Calculated properties

DFT (PBEsol) run on Y6MnAs2 [P31m] finished: length of lattice vector a = 7.793 Å, lattice parameter c = 4.105 Å
DFT (r2SCAN) run on LaGaOS2 [Pbcm], Cl substitutional on O, substitution level 1/8 finished: length of lattice vector a = 5.820 Å, lattice parameter b = 11.51 Å, lattice parameter c = 5.675 Å, mean dopant-site bond length (CN = 2) = 2.569 Å, change in average atomic volume = 2.340 %
DFT (r2SCAN) run on Sc3Fe8Ga intermetallic [Cm], Os substitutional on Fe (site 1 of 4), substitution level 1/24 finished: length of lattice vector a = 8.554 Å, lattice parameter b = 4.939 Å, lattice parameter c = 8.602 Å, mean dopant-site bond length (CN = 6) = 2.509 Å, change in average atomic volume = 0.537 %
DFT (r2SCAN) run on ScZn2 intermetallic [P-62m] finished: length of lattice vector a = 7.051 Å, lattice parameter c = 3.549 Å
DFT (r2SCAN) run on ordered Rb0.5K0.5SnBi [P3m1], Sb substitutional on Bi (site 2 of 2), substitution level 1/8 finished: length of lattice vector a = 4.545 Å, lattice parameter c = 13.33 Å, mean dopant-site bond length (CN = 3) = 2.938 Å, change in average atomic volume = -0.641 %
DFT (r2SCAN) run on YGe (yttrium germanide) [Pnma], Sb substitutional on Ge, substitution level 1/16 finished: length of lattice vector a = 7.973 Å, lattice parameter b = 3.974 Å, lattice parameter c = 5.807 Å, mean dopant-site bond length (CN = 9) = 3.055 Å, change in average atomic volume = 1.319 %
DFT (r2SCAN) run on Au3In5Sb (gold indium antimonide) [Imm2] finished: length of lattice vector a = 4.665 Å, lattice parameter b = 14.04 Å, lattice parameter c = 6.646 Å, mass per unit volume = 9.819 g/cc, average nearest-neighbour interatomic distance = 2.838 Å, minimum interatomic distance = 2.813 Å
hybrid DFT (HSE06) run on monazite-type calcium selenate [P2_1/c], F substitutional on O (site 4 of 4), substitution level 1/16 finished: length of lattice vector a = 6.829 Å, lattice parameter b = 7.221 Å, lattice parameter c = 8.223 Å, mean shortest interatomic distance from the doping site = 2.224 Å, change in average atomic volume = 1.584 %